Calculated properties

A neutral N atom on C's site in H-covered diamond(111) (0.88 nm² cell) was studied in RPBE//r2SCAN+rVV10 (remark: r2SCAN+rVV10 missed its lab check; a carrier lies partly on the slab's underside; a state is metallic, and so sensitive to the k-mesh; includes a rearrangement of the surface; may include the trapping of the dopant's carrier), where its segregation energy from the eighth atomic layer to the second atomic layer (negative if favourable) equals -0.36 eV and its segregation energy from the eighth atomic layer to the third atomic layer (negative if favourable) equals -0.71 eV.